cubic intermetallic PaPt₂Sn in Fm3̄m | r2SCAN meta-GGA | calculated band gap: 0.00 eV
Sr2LuSbO6 in C2/m | HSE06 hybrid DFT | calculated band gap: 5.50 eV
Li2SiTe3 in Cmc21 | HSE06 hybrid DFT | calculated band gap: 1.99 eV
tetragonal CsKMg₂F₆ (cesium potassium magnesium fluoride) in P4/mmm | HSE06 hybrid DFT | calculated band gap: 9.22 eV
tetragonal Cs₄IBr₃ in P4/mmm | r2SCAN+rVV10 | calculated band gap: 4.61 eV
LiIO2Cl2 in Cmcm | HSE06 hybrid DFT | calculated band gap: 3.57 eV
tetragonal lead(IV) oxide in P4₂/nmc | HSE06+D3 | calculated band gap: 0.57 eV [experiment: PbO2 (β, P42/mnm): optical gap 1.7 eV]
beta-zirconium nitride iodide | HSE06 hybrid DFT | calculated band gap: 1.48 eV
triclinic PdInCl₇ (palladium indium chloride) in P1̄, treated as non-magnetic | r2SCAN+rVV10 | calculated band gap: 1.08 eV
Ta4VC5 in I4/m | r2SCAN meta-GGA | calculated band gap: 0.00 eV
monoclinic beryllium hydroxide in C2 | r2SCAN+rVV10 | calculated band gap: 5.85 eV
trigonal Ga₄As (gallium arsenide) in P3̄m1 | r2SCAN meta-GGA | calculated band gap: 0.00 eV